Computed values

ordered KCl0.5Br0.5 [R-3m, #166]; DFT (PBEsol); lowest optical-branch frequency at the BZ center (negative for an imaginary mode) 86.55 cm^-1; mean electronic dielectric constant ε∞ 2.519
ordered Sn1.5Ge0.5C [P6_3mc, #186]; PET-OMat-S (machine-learned potential); elastic tensor component C44 35.85 GPa; polycrystalline Poisson's ratio ν (Hill average) 0.296; estimated Vickers hardness (empirical correlation) 5.330 GPa; polycrystalline longitudinal elastic wave velocity vl 4.442 km s⁻¹; shear sound speed (polycrystalline) 2.392 km s⁻¹; Debye temperature from elastic constants 291.4 K